DFT results

[r2SCAN] NaGaGe2O6 (space group C2/c): effective mass of electrons = 0.35 m_e
[r2SCAN] Ag3Sn4 (space group C2/m, No. 12): first-neighbor distance r(Ag–Sn) = 2.83 Å, Ag–Ag nearest-neighbor distance = 2.90 Å
[r2SCAN] Ag6F12Te (space group R-3, No. 148) (remark: metallic, and in good metals electrons carry most of the heat): ratio of bulk to shear moduli (K/G) = 5.56, longitudinal wave velocity = 3.58 km s⁻¹, sound velocity vT (shear mode) = 1.36 km s⁻¹, average elastic wave velocity vm = 1.54 km s⁻¹, θ_Debye = 184 K, minimum lattice thermal conductivity = 0.56 W/m-K
[r2SCAN] Ba2GaSn6 (space group Fm-3m, No. 225): ΔHf = -0.4 eV/atom
[r2SCAN+rVV10] BiCrSe2 (space group P21/m, No. 11): Bi 6s partial density of states at the Fermi level per eV per Bi atom = 0.024, Bi 6p partial density of states at the Fermi level per eV per Bi atom = 0.43, Cr 3d partial density of states at the Fermi level per eV per Cr atom = 0.038, Se 4p partial density of states at the Fermi level per eV per Se atom = 0.032
[r2SCAN] Pt9TiZn2 (space group P4/mmm, No. 123): theoretical band gap = 0.0 eV
[r2SCAN] Y2NiPtAl4 (space group Amm2): average Y Bader charge = 1.63 e, average Ni Bader charge = -3.02 e, average Pt Bader charge = -4.08 e, average Al Bader charge = 0.96 e
[r2SCAN+rVV10] LaTe6Y5 (space group C2/m, No. 12): La 5d partial density of states at the Fermi level per eV per La atom = 0.98, La 4f partial density of states at the Fermi level per eV per La atom = 0.23, Y 4d partial density of states at the Fermi level per eV per Y atom = 0.88, Te 5s partial density of states at the Fermi level per eV per Te atom = 0.009, Te 5p partial density of states at the Fermi level per eV per Te atom = 0.078
[r2SCAN+rVV10] Np2PaRb2Se6 (space group C2/m, No. 12), Np-237 Mossbauer data: δ(Np) relative to NpAl2 = 22 mm/s
[r2SCAN] Li4Sm3YSe8 (space group R-3m): electron DOS effective mass = 0.80 m_e, effective density of states in the conduction band at room temperature = 1.8e+19 cm^-3, energy distance from the lowest conduction band to the next = 0.02 eV, hole effective mass mp* = 0.76 m_e, valence band DOS mass = 1.8 m_e, effective density of states in the valence band at room temperature = 6e+19 cm^-3
[r2SCAN] RuSn4Zn (space group I4/mcm, No. 140): imaginary part of the interband dielectric function at 3 eV = 29, imaginary part of the interband dielectric function at 5 eV = 9.9
[r2SCAN+rVV10] C12H13N3 (space group P-1, No. 2): mh* along a = 2.5 m_e, hole mass 12° off the (010) normal = 45 m_e
[r2SCAN] CoCr2S3Se (space group Imm2, No. 44): first-neighbor distance r(Co–S) = 2.26 Å, first-neighbor distance r(Co–Se) = 2.37 Å, first-neighbor distance r(Cr–S) = 2.41 Å
[HSE06] PbUNbO6 (space group P-31c): theoretical band gap = 3.0 eV
[r2SCAN] BaK2O8S2 (space group R-3m, No. 166): electron DOS effective mass = 0.51 m_e, effective density of states in the conduction band at room temperature = 9.2e+18 cm^-3, energy distance from the lowest conduction band to the next = 0.62 eV, hole effective mass mp* = 10 m_e, valence band DOS mass = 15 m_e, effective density of states in the valence band at room temperature = 1.5e+21 cm^-3
[r2SCAN+rVV10] Au3Ba8Cu (space group R-3m, No. 166): theoretical energy gap including spin-orbit interaction = 0.00 eV
[r2SCAN+rVV10] Br5Eu2Rb (space group I4/mcm, No. 140): effective mass of electrons = 0.97 m_e
[r2SCAN] Co17Hf2 (space group R-3m, No. 166): Js = 1.42 T, degree of spin polarisation at the Fermi energy = -50 %
[r2SCAN] Hf5In6Zr (space group Cmmm, No. 65): zirconium electric field gradient (Vzz) = 5.42 ×10²¹ V/m², asymmetry parameter η of the Zr EFG tensor = 0.04, magnitude of the Zr quadrupole coupling constant = 23.1 MHz, highest-frequency Zr NQR line = 6.92 MHz
[r2SCAN] Al12GaZn3 (space group P4/mmm, No. 123): compression modulus = 88 GPa
[r2SCAN+rVV10] BKP2Rb2 (space group C2/c, No. 15): effective mass of electrons = 0.64 m_e
[r2SCAN] AlF6KTl2 (space group Fm-3m, No. 225): average K Bader charge = 0.88 e, average Tl Bader charge = 0.89 e, average Al Bader charge = 2.63 e, average F Bader charge = -0.88 e
[r2SCAN] AgAl3B4O12 (space group R32, No. 155): plasma energy = 0.57 eV, root-mean-square Fermi velocity = 1.12 ×10⁵ m/s, resistivity–mean free path product (ρλ) = 189 ×10⁻¹⁶ Ω m², plasma frequency along the direction where it is lowest = 0.43 eV, maximum plasma frequency = 0.77 eV, product of resistivity and electron mean free path along the most favourable axis = 107 ×10⁻¹⁶ Ω m²
[r2SCAN] BaNiZn2 (space group Cmcm, No. 63): stiffness coefficient c11 = 98.8 GPa, stiffness coefficient c12 = 28.9 GPa, stiffness coefficient c13 = 45.7 GPa, stiffness coefficient c22 = 72.2 GPa, stiffness coefficient c23 = 28.8 GPa, stiffness coefficient c33 = 83.2 GPa